Calculated properties

Task: estimate the PBE+D3(BJ) result for CuGaI4 (C2/m).
Answer: a 13.51 Å, lattice parameter b 3.982 Å, unit cell dimension c 6.911 Å, mass density 5.808 g/cm^3, average nearest-neighbor distance ⟨dNN⟩ 2.804 Å and angle β between the conventional lattice vectors a and c 99.68 degrees

Task: estimate the GGA-PBEsol result for LuScPCl (R3m).
Answer: electronic DOS in a window of about ±0.2 eV centered on the Fermi energy 0.404 states/eV per atom and Fermi-surface average of vF 4.451 10⁵ m/s